Calculated properties

We ran RPBE on r2SCAN geometries on Zr replacing Mo at the coherent twin interface with (112) twin plane in molybdenum (Im-3m, cubic) (remark: not checked against measurements) and found that its segregation energy at the site closest to the fault plane (negative = bound) is -0.050 eV.
We ran r2SCAN+rVV10 on ZnEt2 adsorbed on bare CoSi2(111), ending in a Si-Co-Si trilayer (coverage 0.91 per nm², reacted: split into ZnC2H5 (on Co and Si) and C2H5 (on Si), 1 Zn-C bond opened) and found that its shortest bond length between an Zn atom of the adsorbate and an Co atom of the surface is 2.78 Å, its shortest bond length between an Zn atom of the adsorbate and an Si atom of the surface is 2.53 Å and its shortest bond length between an C atom of the adsorbate and an Si atom of the surface is 1.91 Å.
We ran RPA@PBEsol//r2SCAN+rVV10 on SiMe3(OMe) adsorbed on amorphous SiO2 with 4.1 OH per nm² (coverage 0.69 per nm², intact) (remark: not checked against measurements; one small patch, and a learned potential made the glass; the surface is metastable, as it has a lower form) and found that its binding energy to the surface (negative if bound) is -0.81 eV.
We ran r2SCAN on r2SCAN+rVV10 geometries on a Cl atom (bonded to Si of the surface) of the adsorbed product of the step Si-H* + MoCl5 → Si-Cl* + MoHCl4 on H-terminated Si(100)-(2×1) (one H per dimer atom) (at a coverage of 0.85/nm²) (remark: the product may have lower forms) and found that its Bader effective charge of chlorine in the ground state is -0.77 e, its Bader charge of Cl with the core hole (hole charge included) is -0.02 e and its core-hole-induced increase in the adsorbate's Bader electron count (overestimates CT) is 0.26.
When gaseous Ca(allyl)2 (name: bis(allyl)calcium) is calculated with binary-encounter-Bethe (BEB) theory on Hartree-Fock orbitals with an ωB97M-V threshold (remark: not checked against measurements), the peak total electron-impact ionisation cross-section is 18.9 Å² and the electron impact energy at maximum σ_ion is 66 eV.
We ran PBE0-D3(BJ) on gaseous GaBr3(OH2) and found that its magnitude of the dipole moment is 4.06 D, its ε_HOMO is -8.21 eV, its calculated HOMO–LUMO gap is 6.54 eV, its E_ZPVE is 73.5 kJ/mol, its S°(298 K) is 418 J/(mol K) and its harmonic wavenumber of the strongest infrared band is 546 cm⁻¹.
We ran HSE06 hybrid DFT on interstitial nitrogen in o-hafnium dioxide (Pca2_1, orthorhombic) (at the global minimum of its migration energy profile) (remark: depends on the cell's size; a rival form or path lies close; not checked against measurements) and found that its defect relaxation volume in charge state -3 at EF = E_VBM is 11.2 Å³ and its charge-state -3 relaxation volume, Fermi level pinned to the conduction band edge is 7.0 Å³.
When a Ga atom (bonded to 4 O; 2.89 Å from the defect) at an O vacancy (charge 0; the missing O was bonded to 2 Ga and 1 Zn; nearest metals In at 2.1 Å, Zn at 2.1 Å, Ga at 2.2 Å, Ga at 2.9 Å and In at 3.2 Å) in amorphous InGaZnO4 is calculated with LAK on r2SCAN geometries (remark: such values missed their lab check; a learned potential made the glass), the ⁷¹Ga C_Q is 17.7 MHz.
We ran harmonic transition-state theory on r2SCAN+rVV10//rev-vdW-DF2 on the reaction I2* → 2 I* on N-terminated ε-TaN(10-11) (remark: the same calculation in rev-vdW-DF2 missed its lab check on barriers; no saddle, as the path falls straight to the products; a reactant or product has no intact minimum) and found that its log10 of the reverse rate coefficient in s⁻¹ per surface site at 300 °C, for unit coverages of the reacting species is -14.4.
When a Zn atom (bonded to 4 O; 2.82 Å from the defect) at interstitial H (charge -1; as a hydroxyl; nearest metals Zn at 2.5 Å, Zn at 2.7 Å, Zn at 2.8 Å, Ga at 2.9 Å and Ga at 3.0 Å) in amorphous Ga-Zn oxide (Ga:Zn = 1:2) is calculated with HSE06 on r2SCAN geometries (remark: such values missed their lab check; a learned potential made the glass; it may ionize in a larger cell; metals trap two of the electrons, and in HSE06 such forms are almost never as stable as charge +1), the QCC C_Q for Zn-67 is -26.8 MHz.
When an ordered monolayer of the thiol C4H10S (R-SH → RS* + ½ H2, R = butyl) on pristine Rh(111) (areal density 4.02 nm⁻², 1-molecule supercell) is calculated with rev-vdW-DF2 (remark: this kind of calculation missed its lab check; such changes were mostly too negative), the Φ_coated − Φ_uncoated is -1.62 eV.
When the aqueous equilibrium [La(H2O)9]³⁺ + Cl⁻ ⇌ [LaCl(H2O)7]²⁺ + 2 H2O is calculated with ωB97M-V/SMD//B3LYP-D4 with no outer waters (remark: this method missed its lab check; the method's mean absolute error on like measurements is 8.1 log units), the base-10 logarithm of the binding constant K at 25 °C is 4.0 and the ΔrG° at 25 °C is -22.7 kJ/mol.
We ran r2SCAN+rVV10 on a single Zr adatom on suspended graphene with a six-atom vacancy formed by removing one hexagonal ring (remark: this method missed its lab check) and found that its −ΔE_ads at the most stable site, relative to the free atom is 9.99 eV, its energy change on moving one Zr atom from the bulk to its most stable site is -4.04 eV and its lowest-energy-site energy with respect to an adatom on the pristine monolayer is -8.13 eV.
We ran PBEsol on HSE06 geometries on a germanium–oxygen divacancy in rutile germanium oxide (charge -1, spin 1/2, about Cs symmetry, nucleus: Ge with 6 O at 1.78 to 1.95 Å, 3.34 Å from the atom with the most spin, mean of 2 alike) and found that its ⁷³Ge quadrupolar coupling constant is 39.1 MHz and its local spin population from Voronoi analysis is -0.001 electrons.
When gaseous NbH3 (name: niobium trihydride) is calculated with ωB97X-D3(BJ) (remark: a structure keeps a stray imaginary mode), the central atom–ligand distance d(Nb–H) is 1.790 Å and the H–Nb–H angle is 120 °.
When a Si dangling bond (backed by three Si, a model of the Pb1 centre) near the interface of (001) silicon with a SiO2 overlayer (0.6 Å into the Si from interface 2, total charge 0, reaction: Si-H + H2O → Si-OH + H2) is calculated with r2SCAN+rVV10 (remark: one path at one site in one model; the products have a lower arrangement; not checked against measurements), the relative energy of the final state (zero = neutral passivated site alone + H2O gas) is -0.27 eV.
We ran HSE06 on r2SCAN geometries on an O atom (bonded to 3 In and 1 Ga; 3.86 Å from the defect) at interstitial H (charge -1; as H on metal; nearest metals In at 1.8 Å, In at 2.2 Å, Zn at 2.4 Å, In at 2.5 Å and In at 3.1 Å) in amorphous In-Ga-Zn-O (In:Ga:Zn = 4:2:3) (remark: such values missed their lab check; a learned potential made the glass; usually not the lowest form at this charge) and found that its ¹⁷O C_Q is 1.49 MHz.
When a 2-atom Al cluster on bare MgO(100) (lowest form found, unreacted with the surface) is calculated with DFT (PBEsol) (remark: the same calculation in r2SCAN+rVV10 missed its lab check), the Eb = [n E_adatom/slab − E_cluster/slab − (n − 1) E_slab]/n is 0.69 eV, the energy to remove one atom from the cluster as an isolated adatom is 1.39 eV, the formation energy per atom relative to the bulk metal is 1.71 eV and the per-atom atomisation energy of the adsorbed cluster into gas-phase atoms, leaving the clean slab is 2.10 eV.
We ran transition-state theory on HSE06-D3(BJ)//r2SCAN+rVV10 on a full inhibitor layer of aniline (bound by aniline → aniline*) on F-terminated amorphous Al2O3 (7.2 F nm⁻²) (supercell area 1.11 nm², surface density 0.9 molecules per nm²) (remark: r2SCAN+rVV10 missed its lab check on layers' densities and losses; one more molecule would fit; one patch of a glass that a learned potential made; the slab has a lower form) and found that its lg(k_des/s⁻¹), molecular desorption, T = 150 °C is -5.3, its lg(k_des/s⁻¹), molecular desorption, T = 250 °C is -0.8, its lg(k_des/s⁻¹), molecular desorption, T = 350 °C is 2.2 and its lg(k_des/s⁻¹), molecular desorption, T = 450 °C is 4.4.
When an ordered monolayer of the phosphonic acid C12H27O3P (R-PO(OH)2 → RPO3* + H2, R = dodecyl) on bare Au(111) is calculated with rev-vdW-DF2 (remark: this kind of calculation missed its lab check; without the herringbone reconstruction), the coverage Γ of lowest E per molecule (tested at 3.43, 3.92 and 4.58) is 3.92 molecules/nm².
When the reaction RuCp2 → C10H9Ru* + H* (by C-H scission, with the H going to the surface's N; RuCp2 = bis(cyclopentadienyl)ruthenium) at a full inhibitor layer of butylphosphonic acid (bound by BuPO3H2 → PC4H10O3* + ½ H2; 5.6 per nm²) on bare TiN(100) (1.78 nm² cell, gas at 10 Pa) is calculated with transition-state theory on optB88-vdW//r2SCAN+rVV10 (remark: not checked against measurements; a surface atom is drawn up, over an unknown barrier; from a constrained structure, not a true saddle; its electronic state is in doubt; with estimated vibrations), the log10 k_fwd (k_fwd in s⁻¹, adsorbed reactant) at 250 °C is -127.6.
We ran ωB97M-V//PBE0-D3(BJ) on the gas-phase reaction Ru(C6H6)(C4H6) → Ru(C4H6) + C6H6 (C4H6: butadiene) (remark: not checked against measurements; unsure, as CCSD(T) disagrees) and found that its bond dissociation enthalpy (BDE) at 298 K is 293.9 kJ/mol, its reaction Gibbs energy, ΔrG, at T = 298 K and p = 1 bar is 242 kJ/mol, its reaction Gibbs energy, ΔrG, at T = 500 K and p = 1 bar is 206 kJ/mol and its reaction Gibbs energy, ΔrG, at T = 700 K and p = 1 bar is 171 kJ/mol.
When the reaction [C5H7O2]* + HfCp(OMe)3 → OMe* + [C5H7O2]Hf(C5H5)(OMe)2* (HfCp(OMe)3 = (cyclopentadienyl)trimethoxohafnium) at a full inhibitor layer of acetylacetone (enol) (bound by Hacac → C5H7O2* + ½ H2; 2.7 per nm²) on bare W(110) surface (slab cell with a surface area of 1.48 nm²) is calculated with r2SCAN+rVV10, the partial charge of the reacting W atom at the transition state from Bader analysis is 0.44 e and the partial charge of the reacting Hf atom at the transition state from Bader analysis is 2.54 e.
We ran ωB97M-V//ωB97X-D3(BJ) on gaseous SnCl4(PH3) (name: tetrachloro(phosphine)tin) (remark: not checked against measurements) and found that its vertical IE is 10.57 eV, its vertical electron affinity is 1.19 eV, its EA (adiabatic) is 2.46 eV and its anion vertical electron detachment energy (VEDE) is 3.49 eV.